Calculated properties

DFT-PBEsol run on orthorhombic Pd5Si (Cmcm, no. 63), Pb_Si, 1 out of 6 finished: ΔE_sub = 2.52 eV